{"formula": "Zr2As3PS12", "sg": "No. 6", "xc": "GGA-PBE", "a-axis lattice constant [angstrom]": 7.146, "unit-cell parameter b [angstrom]": 9.627, "lattice parameter c [angstrom]": 7.375, "density ρ [g/cm^3]": 2.694, "nearest-neighbor distance averaged over all atoms [angstrom]": 2.186, "conventional unit cell angle β [deg]": 91.57}
{"formula": "Mo2SeTe3", "sg": "No. 156", "case": "+1% uniaxial strain along [11-20]", "xc": "rev-vdW-DF2", "a-axis lattice constant [angstrom]": 3.478, "lattice parameter c [angstrom]": 13.77, "density ρ [g/cm^3]": 7.479, "nearest-neighbor distance averaged over all atoms [angstrom]": 2.669, "shortest Se–neighbor distance in the first coordination shell [angstrom]": 2.567, "maximum distance from Se to its first-shell neighbors [angstrom]": 2.575}